crystal  space group  system  functional  remark  result
Hf₂Zr₂CN(100)  No. 65  15.1 Å thick film  r²SCAN  -  mean NN distance 2.242 Å; slab thickness between the outermost nuclei 14.18 Å; separation of the closest pair of atoms 2.176 Å
Zr₄WZn₃(110)  No. 123  7.1 Å thick film  r²SCAN  -  mean NN distance 2.817 Å; slab thickness between the outermost nuclei 4.921 Å; separation of the closest pair of atoms 2.750 Å
ScNi₂Ge₃(101)  No. 139  7.7 Å thick film  r²SCAN  -  mean NN distance 2.388 Å; slab thickness between the outermost nuclei 7.722 Å; separation of the closest pair of atoms 2.242 Å
Pt2Ni3Al5  P4/mmm  (101) surface, 11.6 Å film  r²SCAN  -  mean NN distance 2.470 Å; slab thickness between the outermost nuclei 11.16 Å; separation of the closest pair of atoms 2.352 Å
rhombohedral CaC₆(101̄0)  -  3.7 Å thick film  r²SCAN  -  mean NN distance 1.517 Å; slab thickness between the outermost nuclei 5.010 Å; separation of the closest pair of atoms 1.279 Å
In₂TeS₄(100)  No. 87  10.9 Å thick film  r²SCAN  -  mean NN distance 2.479 Å; slab thickness between the outermost nuclei 10.04 Å; separation of the closest pair of atoms 2.421 Å
Rh₃NiGa₂(110)  No. 123  4.2 Å thick film  r²SCAN  -  mean NN distance 2.516 Å; slab thickness between the outermost nuclei 2.349 Å; separation of the closest pair of atoms 2.465 Å
CaZn₄Al₂(101)  No. 139  4.1 Å thick film  r²SCAN  -  mean NN distance 2.648 Å; slab thickness between the outermost nuclei 2.479 Å; separation of the closest pair of atoms 2.513 Å
SrAg₂Al₂(100)  No. 139  6.5 Å thick film  r²SCAN  -  mean NN distance 2.724 Å; slab thickness between the outermost nuclei 4.290 Å; separation of the closest pair of atoms 2.524 Å
thallium nickelate(001)  No. 62  10.4 Å thick film  r²SCAN  -  mean NN distance 1.965 Å; slab thickness between the outermost nuclei 9.658 Å; separation of the closest pair of atoms 1.850 Å
Na₅InO₄(010)  No. 59  11.4 Å thick film  HSE06  -  mean NN distance 2.157 Å; slab thickness between the outermost nuclei 10.86 Å; separation of the closest pair of atoms 2.032 Å
Hf₂CSi(112̄0)  No. 194  8.1 Å thick film  r²SCAN  -  mean NN distance 2.259 Å; slab thickness between the outermost nuclei 6.514 Å; separation of the closest pair of atoms 2.127 Å
Ba₅Ag(110)  No. 123  5.9 Å thick film  r²SCAN  -  mean NN distance 3.818 Å; slab thickness between the outermost nuclei 3.171 Å; separation of the closest pair of atoms 3.282 Å
Hf₃PtSe₈  No. 12  two-dimensional (2D) nanosheet, 1 monolayer  HSE06+D3  -  mean NN distance 2.604 Å; distance between the outermost atomic planes 3.260 Å; unit cell dimension a 3.732 Å; lattice parameter b 12.57 Å
ScWO₄(010)  No. 65  3.5 Å thick film  r²SCAN  -  mean NN distance 1.973 Å; slab thickness between the outermost nuclei 2.460 Å; separation of the closest pair of atoms 1.943 Å
B20 chromium monogermanide(001)  -  9.4 Å thick film  PBEsol  doubtful  mean NN distance 2.368 Å; slab thickness between the outermost nuclei 8.174 Å; separation of the closest pair of atoms 2.224 Å
CsMo₃S₃(0001)  No. 176  6.6 Å thick film  r²SCAN  -  mean NN distance 2.600 Å; slab thickness between the outermost nuclei 4.406 Å; separation of the closest pair of atoms 2.439 Å
W₈Cr(100)  No. 139  9.4 Å thick film  r²SCAN  -  mean NN distance 2.599 Å; slab thickness between the outermost nuclei 7.576 Å; separation of the closest pair of atoms 2.514 Å
Pd₈SbSe₂(100)  No. 12  20.9 Å thick film  r²SCAN  -  mean NN distance 2.582 Å; slab thickness between the outermost nuclei 19.56 Å; separation of the closest pair of atoms 2.463 Å
Pb5S3SeTe  Imm2  (100) surface, 4.3 Å film  r²SCAN  -  mean NN distance 2.750 Å; slab thickness between the outermost nuclei 2.446 Å; separation of the closest pair of atoms 2.681 Å
Pt₂NiCu₉(0001)  No. 164  12.5 Å thick film  r²SCAN  -  mean NN distance 2.528 Å; slab thickness between the outermost nuclei 10.43 Å; separation of the closest pair of atoms 2.516 Å
copper chromium disulfide(112̄0)  No. 160  5.2 Å thick film  PBEsol  -  mean NN distance 2.232 Å; slab thickness between the outermost nuclei 3.686 Å; separation of the closest pair of atoms 2.175 Å
SrAuIn(100)  No. 62  3.8 Å thick film  r²SCAN  -  mean NN distance 2.897 Å; slab thickness between the outermost nuclei 2.859 Å; separation of the closest pair of atoms 2.784 Å
NiCu₅(112̄0)  No. 164  3.8 Å thick film  r²SCAN  -  mean NN distance 2.411 Å; slab thickness between the outermost nuclei 2.412 Å; separation of the closest pair of atoms 2.238 Å
MgIrP  Pnma  (100) surface, 9.5 Å film  r²SCAN  -  mean NN distance 2.407 Å; slab thickness between the outermost nuclei 10.20 Å; separation of the closest pair of atoms 2.219 Å
Ti₃CoS₆(112̄0)  No. 148  11.5 Å thick film  r²SCAN  -  mean NN distance 2.307 Å; slab thickness between the outermost nuclei 11.30 Å; separation of the closest pair of atoms 2.218 Å
Zn₂Ga₂Al₃(100)  No. 12  5.7 Å thick film  r²SCAN  -  mean NN distance 2.645 Å; slab thickness between the outermost nuclei 4.910 Å; separation of the closest pair of atoms 2.610 Å
YPdAs(112̄0)  No. 186  8.6 Å thick film  r²SCAN  -  mean NN distance 2.598 Å; slab thickness between the outermost nuclei 6.722 Å; separation of the closest pair of atoms 2.422 Å
lanthanum monoxide  -  (110) slab, thickness of about 10 Å, with substitution of the outermost La by Lu  PBEsol  -  mean NN distance 2.182 Å; distance between the outermost atomic planes 8.346 Å; substituent–host nearest-neighbor distance in the film 2.040 Å
ScZr₂Co(100)  No. 62  12.3 Å thick film  r²SCAN  -  mean NN distance 2.490 Å; slab thickness between the outermost nuclei 11.21 Å; separation of the closest pair of atoms 2.368 Å
Y3NiSn5  P-62m  (10-10) surface, 19.9 Å film  r²SCAN  -  mean NN distance 2.850 Å; slab thickness between the outermost nuclei 18.08 Å; separation of the closest pair of atoms 2.680 Å
NbVN₂(100)  No. 44  4.3 Å thick film  PBEsol  -  mean NN distance 2.008 Å; slab thickness between the outermost nuclei 2.802 Å; separation of the closest pair of atoms 1.947 Å